compound & space group & case & method & remark & result \\
\hline
MgSc$_2$Co & P4/mmm & Zr$_{Sc}$, 1 in 16 & HISS & doubtful: the average over energy may be far from the value at the Fermi level itself, and can even change the other way & density of states N(E) averaged over approximately E$_F$ ± 0.4 eV 0.278 states/eV per atom; degree of spin polarisation around E$_F$ 64.55 % \\
NiAl4 & I4/mmm & neutral Ni-on-Al antisite (13-fold site), 45-atom cell & OFR2 & - & density of states N(E) averaged over approximately E$_F$ ± 0.4 eV 0.393 states/eV per atom \\
Mg$_4$YPt$_2$ & P4$_2$/mnm & - & HSE06 & - & density of states N(E) averaged over approximately E$_F$ ± 0.4 eV 0.430 states/eV per atom \\
Ti5Sn3O & P63/mcm & neutral O interstitial, 36-atom cell & PBEsol & - & density of states N(E) averaged over approximately E$_F$ ± 0.4 eV 0.661 states/eV per atom \\
Si$_6$C & R3m & Si$_{i}^{×}$, 42-atom cell & r2SCAN & - & density of states N(E) averaged over approximately E$_F$ ± 0.4 eV 0.121 states/eV per atom \\
TiCu$_2$ (100) surface & Cmcm & 3.9 Å film & r2SCAN+D3(BJ)-ATM & - & density of states N(E) averaged over approximately E$_F$ ± 0.4 eV 1.037 states/eV per atom \\
Sc$_2$PdAg & Fm-3m & Sc$_{Pd}^{×}$, 32-atom cell & LDA (VWN) & - & density of states N(E) averaged over approximately E$_F$ ± 0.4 eV 0.969 states/eV per atom \\
Sr$_2$Pt$_3$AuGa$_4$ & C222 & - & PBEsol & - & density of states N(E) averaged over approximately E$_F$ ± 0.4 eV 0.497 states/eV per atom \\
Nb4Sn8S12Se11Cl & P3m1 & - & HSE06+D3(BJ) & - & density of states N(E) averaged over approximately E$_F$ ± 0.4 eV 0.166 states/eV per atom \\
NbPt$_9$Zn$_2$ & P4/mmm & - & N12 & - & density of states N(E) averaged over approximately E$_F$ ± 0.4 eV 0.638 states/eV per atom \\
Zr$_2$Ge & P-62m & - & r2SCAN+rVV10 & - & density of states N(E) averaged over approximately E$_F$ ± 0.4 eV 0.630 states/eV per atom \\
NbCr$_4$Ga & F-43m & - & mBEEF & - & density of states N(E) averaged over approximately E$_F$ ± 0.4 eV 0.579 states/eV per atom \\